DFT results

crystal	symmetry	method	result
MnGaF5	C2/c	r2SCAN+U	theoretical smallest direct gap 3.78 eV
Sr2CdO2I2	P21/c	r2SCAN+rVV10	theoretical smallest direct gap 3.48 eV; theoretical band-gap energy (incl. SOC) 3.38 eV